First-principles data

Formula  Space group  Functional  Result
Mg-Sc-Rh compound Mg3Sc4Rh  P4/mmm  GGA-PBEsol  elastic stiffness constant C33 52.72 GPa; elastic stiffness constant C44 52.77 GPa; maximum site-projected spin moment 0.058 Bohr magnetons; ν_VRH 0.329; isotropic aggregate V_P 4.967 km/s; S-wave velocity of the polycrystalline material 2.510 km/s
GaAgGeO4  I-4  GGA-PBEsol  elastic stiffness constant C33 80.23 GPa; elastic stiffness constant C44 25.94 GPa; ν_VRH 0.369; isotropic aggregate V_P 4.458 km/s; S-wave velocity of the polycrystalline material 2.034 km/s; θ_D from elastic constants 279.1 K
Mg-Ru compound Mg3Ru  P63/mmc  GGA-PBEsol  elastic stiffness constant C33 165.0 GPa; elastic stiffness constant C44 37.71 GPa; ν_VRH 0.308; isotropic aggregate V_P 5.381 km/s; S-wave velocity of the polycrystalline material 2.833 km/s; θ_D from elastic constants 365.1 K
Ca-Cu-Ga-Al compound CaCuGaAl2  I4mm  GGA-PBEsol  elastic stiffness constant C33 121.2 GPa; elastic stiffness constant C44 48.20 GPa; orientationally averaged unscreened plasma frequency 5.844 eV; bare in-plane plasma frequency ω_p,ab 5.721 eV; c-axis Drude plasma frequency 6.083 eV; mean ρ_0 × λ over crystal directions 12.36 10⁻¹⁶ Ω m²